{"formula": "triclinic C24H22N2O4", "sg": "P-1, triclinic", "xc": "rVV10", "lowest q = 0 optical phonon frequency ν_opt (minus sign if imaginary) [cm⁻¹]": 26.89}